Simulation summary

* zirconium cobalt tin telluride Zr2Co2SnTe [Pmc2_1]: r2SCAN+rVV10 (remark: the magnetic order is undecided) magnetic moment 0.00 μB per atom
* Ba3Mg2Cd3 [P63/mcm]: r²SCAN magnetic moment 0.00 μB per atom
* Rh4HfSc3SbTe3 [P-42m]: r2SCAN+rVV10 magnetic moment 0.00 μB per atom
* Ga4SiSe4 [I-4]: HSE magnetic moment 0.00 μB per atom
* Th2BiLa2O3NTe [Pmm2]: HSE magnetic moment 0.00 μB per atom
* ZnBe4Te5 [I-4m2]: HSE magnetic moment 0.00 μB per atom
* lithium nickel oxide LiNiO2 [P2_1/m]: r2SCAN+U magnetic moment 0.00 μB per atom
* P2S3 [Pnn2]: r2SCAN+rVV10 magnetic moment 0.00 μB per atom
* RbTlSe [R3m]: r2SCAN+rVV10 magnetic moment 0.00 μB per atom
* In5LiNa2K2O10 [R-3m]: r²SCAN magnetic moment 0.00 μB per atom
* copper manganese sulfide Cu10Mn3S8 [Cc]: r²SCAN (remark: the magnetic order is undecided) magnetic moment 0.00 μB per atom
* ScSbSe3 [I4/m]: r2SCAN+rVV10 magnetic moment 0.00 μB per atom
* ScYTe2Se2 [P2_1]: r²SCAN magnetic moment 0.00 μB per atom
* potassium iron vanadium oxide K2FeV2O7 [P-42_1m]: r2SCAN+U magnetic moment 0.00 μB per atom
* GeAsP [Pbam]: HSE magnetic moment 0.00 μB per atom
* zinc beryllium oxide ZnBe7O8 [P-4m2]: r²SCAN magnetic moment 0.00 μB per atom
* bismuth gold sulfide BiAuS2 [C2/c]: r²SCAN magnetic moment 0.00 μB per atom
* palladium copper silicide Pd3Cu12Si4 [I-43d]: r²SCAN magnetic moment 0.00 μB per atom
* zinc gallium oxide ZnGa2O4 [P4_122]: r²SCAN magnetic moment 0.00 μB per atom
* Na2Zn2SiS5 [P21]: r²SCAN magnetic moment 0.00 μB per atom
* GaLiGeO4 [P4_122]: HSE magnetic moment 0.00 μB per atom
* Ba-Ir-Al compound BaIr3Al4 [P4/mmm]: SCAN magnetic moment 0.00 μB per atom
* Na3Li3As2 [P-3m1]: r²SCAN magnetic moment 0.00 μB per atom
* cesium silver telluride Cs4Ag2Te3 [Pm]: r2SCAN+rVV10 magnetic moment 0.00 μB per atom
* manganese aluminum niobium oxide MnAlNbO5 [P-1]: r2SCAN+U magnetic moment 0.00 μB per atom
* beta-MoGe2 [I4/mmm]: GGA-PBEsol magnetic moment 0.00 μB per atom
* RuCoPS [Pmn2_1]: r²SCAN magnetic moment 0.00 μB per atom
* Si2B2O7 [Pmn21]: r²SCAN magnetic moment 0.00 μB per atom
* Ti4RbGe4Te4 [Cmmm]: r²SCAN magnetic moment 0.00 μB per atom
* holmium telluride HoTe [P6_3/mmc]: r²SCAN (remark: 4f moments left out) magnetic moment 0.00 μB per atom
* NbNiLaBaO6 [P2_1/m]: r2SCAN+U magnetic moment 0.00 μB per atom
* cobalt gold aluminum oxide CoAu2AlO4 [P-3m1]: r²SCAN magnetic moment 0.00 μB per atom